DFT results

| Compound | Case | Functional | Remark | Result |
|---|---|---|---|---|
| hydroxylated monoclinic ZrO2 (-111) facet with 4.5 μ-OH groups per nm² | Zr atom (in C9H17N2Zr; bonded to 2 N and 5 C, and to 2 O of the surface) of the adsorbed product of the step O-H* + ZrCp(NMe2)3 → O-Zr(C5H5)(NMe2)2* + HNMe2, adsorbed at an areal density of 0.75/nm² | r2SCAN on r2SCAN+rVV10 geometries | the product may have lower forms | net Bader charge of the zirconium atom in the ground state 2.36 e; Bader atomic charge q(Zr) in the core-hole final state, hole charge counted 2.26 e; extra electrons in the adsorbate's Bader volumes with the core hole relative to the ground state (overestimate of charge transfer) 0.39 |
| α-quartz SiO2 | defect pair of Si-site Zr and Si-site B, charge -1, atom: Zr with 4 O at 1.89 to 1.97 Å, part of the defect | DFT-r2SCAN | - | net Bader charge on Zr in the ground state 2.61 e |